formula  space group  system  method  remark  result
cadmium oxide  Fm3̄m, No. 225  neutral vacancy on the cadmium sublattice (VCd), μ_Cd at the Cd-rich limit  DFT-r2SCAN  -  formation energy before relaxation 5.42 eV
calcium ferrite-type magnesium aluminate  Pnma, No. 62  magnesium interstitial (Mgᵢ)  r2SCAN with HSE06 band edges  further charges may be stable  0–0 transition energy for hole capture starting from charge state +1 6.00 eV; relaxation energy for hole capture in charge state +1 1.76 eV; average phonon energy for hole capture in charge state +1 69 meV; HR factor S, lower limit (h⁺ capture, charge state +1) 25.6; crossing-point barrier for nonradiative multiphonon hole capture by the center in charge state +1 2.55 eV; emission maximum assuming radiative hole capture by a center of charge +1 4.24 eV
rutile GeO2  P42/mnm  Al on Ge's site  DD-RSH-CAM  further charges may be stable  (0/-) level relative to the valence band maximum 1.49 eV; (0/-) level's depth below the conduction band minimum 3.64 eV
ordered ZnSiAs₁.₅P₀.₅ (111̄) surface  C2, No. 5  SiAs termination above ZnAs, from the bulk band edges  DFT-r2SCAN  -  E_vac − E_VBM 5.30 eV
IrPTe  Pbca  S on P's site  r2SCAN with HSE06 band edges  -  (+/0) level relative to the valence band maximum 1.28 eV; (+/0) level's depth below the conduction band minimum 0.25 eV
half-Heusler YNiSb (111) surface  -  Y termination above Ni, from the bulk band edges  DFT-HSE06  -  E_vac − E_VBM 3.23 eV
zircon-type ZrSiO₄  -  phosphorus-vacancy pair (PSi–VSi)  DFT-HSE06  P_Si–v_Si can rearrange into a lower defect; v_Si(0) can rearrange into a lower defect; the host may rearrange around v_Si(0); v_Si can rearrange into a lower defect  association energy (isolated defects minus complex) for neutral pair from neutral constituents 3.78 eV
Al₂SiS  I4̄2d, No. 122  neutral vacancy on the sulfur sublattice (VS), μ_S at the S-rich limit  DFT-r2SCAN  -  formation energy before relaxation 4.52 eV; ΔM_net 0.0 Bohr magnetons
4H-silicon carbide  -  chlorine-carbon pair (Cl_C–Cᵢ)  DFT-r2SCAN  Cl_C–C_i(0) has rearranged away from the named sites; Cl_C–C_i(-1) has rearranged away from the named sites  (0/-) level relative to the valence band maximum 2.48 eV
Sr₂Si₂Se₅  P2₁/c, No. 14  nitrogen substituting for selenium (NSe), 4e (0.09, 0.08, 0.94)  r2SCAN+rVV10 with HSE06 band edges  further charges may be stable  (0/-) level relative to the valence band maximum 0.54 eV; (0/-) level's depth below the conduction band minimum 2.31 eV
wurtzite GaN  P63mc  C on N's site next to O on N's site  DFT-HSE06  the host may rearrange around C_N(+3)  association energy (isolated defects minus complex) for Fermi level at the valence band maximum -0.20 eV
C₁₃H₁₃AgN₄O₃S (010) surface  P1̄, No. 2  H termination above 2 H and C  r2SCAN+rVV10  -  direction-averaged surface stress (tensile positive) 0.1 N/m
YPt2Ge2  P4/nmm  (112) surface, ending in PtGe over Y2Pt2Ge2  DFT-r2SCAN  -  surface energy σ 0.98 J m⁻²
PbTe2  Pa-3  (110) surface, ending in PbTe2 (out of Pb2Te2) over Te, from the bulk band edges  DFT-HSE06  -  CBM depth below vacuum 3.70 eV
sulvanite Cu₃VS₄  -  magnesium substituting for copper (Mg_Cu), at the allowed chemical potentials that minimize its formation energy  r2SCAN with HSE06 band edges  -  defect formation energy at mid-gap 1.55 eV
CaB4S7  Pmn21  B on S's site, site 4b at 0.24 0.84 0.51  DFT-HSE06  further charges may be stable  (3+/2+) level relative to the valence band maximum 0.05 eV; (3+/2+) level's depth below the conduction band minimum 3.73 eV; (2+/+) level relative to the valence band maximum 0.29 eV; (2+/+) level's depth below the conduction band minimum 3.48 eV; (+/-) level relative to the valence band maximum 1.12 eV; (+/-) level's depth below the conduction band minimum 2.66 eV